First-principles data

According to r2SCAN+rVV10, K2Cu2PdBr6 (C2/m) has a volume of 27.3 Å³/atom.
At the r2SCAN meta-GGA level, VCu2 (I4/mmm) shows a volume of 12.3 Å³/atom.
At the r2SCAN+rVV10 level, Cd4MnTe4Se (I-4) shows a volume of 32.6 Å³/atom.
According to r2SCAN meta-GGA, monoclinic Al4La2Ba6O15 (No. 13) has a volume of 16.6 Å³/atom.
According to r2SCAN meta-GGA, CeYN2 (R-3m) has a volume of 15.5 Å³/atom.
At the r2SCAN meta-GGA level, BaZnGa3 (I4mm) shows a volume of 22.1 Å³/atom.
According to r2SCAN meta-GGA, Li4Bi2O5 (P-1) has a volume of 12.9 Å³/atom.
At the r2SCAN meta-GGA level, FeIn3 (P42/mnm) shows a volume of 21.8 Å³/atom.